| Compound | Symmetry | Case | Method | Remark | Result |
|---|---|---|---|---|---|
| gallium zinc oxide (amorphous, 2 Ga per 1 Zn) | - | O atom (bonded to 2 Ga and 2 Zn at 1.89 to 2.15 Å), melt-quench model no. 2, without defects | HSE06 on r2SCAN geometries | such values missed their lab check; a learned potential made the glass | ¹⁷O NMR quadrupolar coupling parameter C_Q -3.19 MHz |
| gas-phase reaction WBr5 → WBr4 + Br | - | - | r2SCAN-D4//PBE0-D3(BJ) | spin-orbit coupling is treated only roughly | bond dissociation enthalpy at 298 K 207.2 kJ mol⁻¹ |
| amorphous Al2O3 with 7.2 OH per nm² | - | MoO2Cl2 adsorbed on a full inhibitor layer of phenol (bound by phenol + OH* → C6H5O* + H2O; 3.6 per nm²), 1.11 nm² cell | r2SCAN+rVV10 | not checked against measurements; one patch of a glass that a learned potential made; the slab has a lower form | adsorption energy for molecular (undissociated) adsorption, negative if favorable -0.59 eV |
| scission of SiH3Cl* into SiH2Cl* and H* on the (011) face of PtSi terminated by Si (axes b < a < c) | - | - | rev-vdW-DF2 | - | Si-H bond length in the transition state (breaking bond) 1.63 angstrom; imaginary frequency of the transition state (magnitude, rigid slab) 157 1/cm; Q_ads^TS (Bader, net) -0.19 e; E_ZPE(TS) − E_ZPE(IS) -0.06 eV |
| metal-ferroelectric-metal stack of (111)-oriented Pca2_1 HfO2 and Si-terminated CoSi2(111) at zero bias | - | 6 cation planes thick, fluorite-type CoSi2 strained to fit the film, abrupt single-domain model, polarization counted from cubic fluorite, at the interface that the polarization points away from | r2SCAN+rVV10 | not checked against measurements; the electrode is strained by up to 5.3% | areal density of Hf(film)–Co(electrode) contacts 4.5 per nm²; minimum Hf(film)–Co(electrode) interatomic distance d_min 3.14 angstrom; ⟨d⟩ of Hf(film)–Co(electrode) contacts 3.24 angstrom |
| I-atom loss on electron ionization of gaseous SiH3I (products: SiH3⁺ + I + 2 e⁻) | - | - | B2GP-PLYP-D3(BJ)//ωB97X-D3(BJ) | not checked against measurements | minimum energy thermochemically required for the reaction at 0 K 11.12 eV |
| NiSi(010) (clean surface, Pnma indexing, b = shortest axis) | - | N atom (bonded to H and 2 C, and to Si of the surface) of intact adsorbed HNEtMe, coverage 0.89 × 10¹⁴ cm⁻² | r2SCAN ΔSCF on r2SCAN+rVV10 geometries | not checked against measurements; the thin slab distorts; the surface is metastable, as it has a lower form | core-level N 1s binding-energy shift (relative to N bonded to H and 2 C in gaseous HNEtMe, after adding the adsorbate-free surface's work function) 0.99 eV; initial-state part of the N 1s shift (relative to N bonded to H and 2 C in gaseous HNEtMe, after adding the adsorbate-free surface's work function) 3.84 eV; final-state (screening) part of the N 1s shift (relative to N bonded to H and 2 C in gaseous HNEtMe, after adding the adsorbate-free surface's work function) -2.85 eV |
| otherwise H-covered Si(110) | - | band of the Si-H stretch of SiH2 bonded to two Si (2 modes per cell) at the reacting site before the step Si2H5* → SiH* + SiH4(g) (at two bonded surface atoms (Si-Si2H5 and Si-H)), 1.3 nm² cell | rev-vdW-DF2 | - | mean harmonic wavenumber weighted by IR intensity 2120 1/cm |
| indium gallium oxide (amorphous, 2 In per 1 Ga) | - | Ga atom (bonded to 4 O; to 5 O without the defect; 2.19 Å from the defect) at an O vacancy (charge 0; the missing O was bonded to 3 In and 1 Ga; nearest metals In at 1.7 Å, In at 2.0 Å, Ga at 2.2 Å, In at 2.7 Å and Ga at 3.3 Å) | DFT (r2SCAN) | such values missed their lab check; a learned potential made the glass; includes a lasting rearrangement of the glass; the sign means little, as η is near 1 | ⁷¹Ga quadrupole coupling C_Q (eQV_zz/h) 10.8 MHz; asymmetry parameter of the nuclear quadrupole interaction 0.98 |
| Σ87 (11 -7 2)[11-2] symmetric tilt grain boundary in bcc Mo | - | - | RPBE | the same calculation in r2SCAN missed its lab check | grain boundary formation energy 1.981 J/m2 |
| NiAl (CsCl-type) Σ7(321)[-111] STGB with Si substituted for Ni | - | boundary loaded with 1.09 solute atoms per nm² | DFT (r2SCAN) | not checked against measurements | ΔE_seg, most stable site, referenced to the like site in bulk NiAl (negative for binding) -1.33 eV |
| hydroxylated (111)-oriented slab of bixbyite In2O3 with 3.4 bridged OH groups per nm² | - | surface In atom (bonded to 5 O; 1.5 Å below the adsorbate-free surface's top heavy atom) beside the adsorbed product of the step O-H* + Hf(NMe2)4 → O-Hf(NMe2)3* + HNMe2, coverage 0.56 × 10¹⁴ cm⁻² | PBEsol ΔSCF on r2SCAN+rVV10 geometries | its lab check passed, but had no case like this; the product may have lower forms; less sure, as electrons probably drifted into a level that the hole pulls down | In 3d5/2 BE shift from the substrate signal 0.48 eV |
| gaseous Ru(EtCp)Et(CO) | - | name: carbonyl(ethyl)(ethylcyclopentadienyl)ruthenium | B2GP-PLYP-D3(BJ)//ωB97X-D3(BJ) | not checked against measurements | vertical IP 7.56 eV; IP_ad 7.03 eV; adiabatic electron affinity (rearranged anion) 0.66 eV; vertical detachment energy of the isomerized anion 1.75 eV |
| reaction Ti(N(CH3)2)2Cl2* + H* → Ti(N(CH3)2)Cl2* + HN(CH3)2* on Si-terminated C54-TiSi2(111) | - | - | r2SCAN+rVV10//rev-vdW-DF2 | this method puts whole depositions too far uphill | energy change of the surface reaction, each species adsorbed on its own 0.23 eV |
| O at the Cu(001)/TiN(001) coincidence interface | - | one solute per 0.83 nm² of interface, lattice-matched at 13:9 surface cells with a 33.7° twist, mismatch strain of 1.5% and 1.5% taken up by TiN | DFT (PBEsol) | the same calculation in r2SCAN missed its lab check; an idealized interface, with no sites tried inside the TiN | Rice-Wang embrittlement energy per solute atom, signed negative for embrittlers and positive for cohesion enhancers, solute ending up on the TiN fracture surface -1.73 eV |
| bare Ru(0001) | - | reaction SiMe2(tBu)(NMe2) → C8H20NSi* + H* (by C-H scission; SiMe2(tBu)(NMe2) = (tert-butyl)(dimethylamino)dimethylsilane), 1.01 nm² cell | r2SCAN+rVV10 | this method missed its lab check on barriers | activation barrier relative to the adsorbed state 0.33 eV; transition-state energy relative to the separated reactants -1.03 eV |
| 4H-SiC | P63mc | B on C's site next to O on C's site, 4H polytype, charge +1, on the C site with 4 Si at 1.89 Å and the C site with 4 Si at 1.88 to 1.90 Å, atom: Si with 2 C at 1.83 to 1.84 Å, 1 B at 1.85 Å and 1 O at 2.33 Å, 1.8 Å from the defect | DFT (r2SCAN) | - | ground-state Bader charge of Si 2.42 e; Bader charge difference Δq of Si (defective minus pristine crystal) -0.31 e |
| hexagonal wurtzite GaN with a cation-site Be fraction of 2.08% and an anion-site O fraction of 2.08% | - | unstressed single-domain crystal, disorder represented by a single Ga47BeN47O quasirandom cell | r2SCAN+rVV10 | - | e33^clamped-ion -0.86 C m⁻²; ion-relaxation contribution to e33 1.68 C m⁻²; frozen-ion elastic constant C33 466 GPa |
| gas-phase dissociative ionization e⁻ + TiF4(OMe2) → TiF3(OMe2) + F⁺ + 2 e⁻ | - | - | r2SCAN-D4//ωB97X-D3(BJ) | not checked against measurements | minimum energy thermochemically required for the reaction at 0 K 23.45 eV |
| isolated neutral V–Co atom pair | - | most stable electronic state found | scalar-relativistic r2SCAN | - | HOMO energy at 0.5 Å -4.53 eV; HOMO energy at 0.6 Å -3.98 eV; HOMO energy at 0.7 Å -4.02 eV; HOMO energy at 0.8 Å -4.15 eV; HOMO energy at 0.9 Å -3.16 eV; HOMO energy at 1 Å -3.33 eV |
| gaseous NiMe2 | - | name: dimethylnickel | PBE0-D3(BJ)//ωB97X-D3(BJ) | not checked against measurements; the double hybrid and the other functionals disagree; a ground state's spin is unsure | electron affinity (vertical) 1.08 eV |
| an O vacancy near the interface of Si2N2O on Si(001) | - | 2.3 Å into the amorphous Si2N2O from interface 2, at a site bonded to 2 Si | hybrid DFT (HSE06) | one site in one model; this method missed its lab check | isotropic hyperfine coupling constant A_iso of the 29Si nucleus with the most spin density, charge state +1 -993.0 MHz |
| gas-phase reaction HN(CH3)2 + cyclo[CH2SiH2CH2SiH2] → CH3N(CH3)SiH2CH2SiH2CH3 | - | second reactant: a molecular model of a carbosilane ring of two Si; surface modeled: a low-k organosilicate | r2SCAN-D4//ωB97X-D3(BJ) | not checked against measurements | H(products) − H(reactants) at 298 K -134.9 kJ mol⁻¹ |
| product complex for the gas-phase silylation reaction HfF4 + Si2H6 → Hf(SiH3)F3 + SiH3F | - | multiplicity = 1 | r2SCAN-D4//ωB97X-D3(BJ) | not checked against measurements | relative enthalpy ΔH at 298 K (isolated reactants taken as zero) 61.2 kJ mol⁻¹ |
| GaN(10-10) fully covered by NH2 on the top Ga sites and H on the top N sites, one per site | - | reaction N-GaMe2* + H → N-GaMe* + CH4 (ligand's removal by a hydrogen atom; following N-H* + GaMe3 → N-GaMe2* + CH4; the grafted Ga is bonded to one N and one NH2 of the surface), 0.99 nm² surface cell | r2SCAN+rVV10 | not checked against measurements; that state lies past the path's highest saddle | E_ads before reaction (negative = bound) -0.06 eV |
| N on O's site in amorphous InGaZnO4 | - | at an O site originally bonded to Ga at 1.88 Å, Ga at 1.96 Å, Zn at 2.08 Å, In at 2.28 Å, Fermi level at the conduction band minimum, against ½N2 and ½O2 | DD-PBE0 | a learned potential made the glass; not checked against measurements, and a related check on crystals missed; a single hole may be bound too weakly; one site in one model | ΔE_f (charge 0) 4.90 eV |
| a-SiO2 with 4.1 F/nm² | - | MoCl5 adsorbed, 1.45 nm² supercell | HSE06-D3(BJ)//r2SCAN+rVV10 | not checked against measurements; one patch of a glass that a learned potential made; the slab has a lower form | adsorption energy for molecular (undissociated) adsorption, negative if favorable -0.89 eV |
| SiO2/Si(110) | - | Si dangling bond (backed by two O and one Si) (charge 0; spin moment 1 μB; 1.4 Å into the amorphous SiO2 from the interface; nearest its centre are Si at 0.0 Å, O at 1.6 Å and O at 1.6 Å) in a stack | PBEsol on HSE06 geometries | atoms' shifts narrowly missed their lab check; one small model of the interface | defect-induced initial-state Si 2p core-level shift for one atom 0.0 Å from the defect center 0.25 eV; defect-induced initial-state O 1s binding-energy shift averaged over 2 atoms 1.6 Å from the defect center 0.17 eV; defect-induced initial-state Si 2p core-level shift for one atom 2.3 Å from the defect center 0.12 eV; defect-induced initial-state Si 2p binding-energy shift averaged over 2 atoms 3.1 Å from the defect center 0.06 eV; defect-induced initial-state O 1s binding-energy shift averaged over 3 atoms 3.6 Å from the defect center 0.03 eV; defect-induced initial-state Si 2p binding-energy shift averaged over 2 atoms 3.6 Å from the defect center 0.01 eV |
| isolated neutral He–Cr atom pair | - | lowest electronic state found, unrestricted calculation | scalar-relativistic r2SCAN | spin-contaminated, so the true ground state's may differ | excess of α over β electrons at an interatomic distance of 1.2 Å 4 |
| Si dangling bond back-bonded to three C atoms near the interface of SiO2 on the polar (0001) and (000-1) faces of 4H-SiC | - | 0.8 Å into the 4H-SiC from interface 1, the Si face, (0001), of 4H-SiC against SiO2, total charge 0, reaction: Si-Cl + H2O → Si-OH + HCl | r2SCAN+rVV10 | one path at one site in one model; an end point may not be fully relaxed; not checked against measurements | forward activation energy 1.49 eV |
| benzotriazole adsorbed on hydroxylated monoclinic ZrO2(-111), with 4.5 bridging OH per nm² | - | coverage 0.75 per nm², reacted: split into C6H4N3 (on Zr) and H (on O), 1 N-H bond opened | HSE06-D3//r2SCAN+rVV10 | not checked against measurements; other products may be lower | E_ads for reactive adsorption from the gas phase (negative if exothermic) -2.25 eV |
| Ga2O3 (amorphous) | - | O atom (bonded to 4 Ga; 3.18 Å from the defect) at interstitial H (charge -1; as H on metal; nearest metals Ga at 1.6 Å, Ga at 2.8 Å, Ga at 2.9 Å, Ga at 3.0 Å and Ga at 3.2 Å) | HSE06 on r2SCAN geometries | such values missed their lab check; a learned potential made the glass; usually not the lowest form at this charge | ¹⁷O NMR quadrupolar coupling parameter C_Q -2.55 MHz |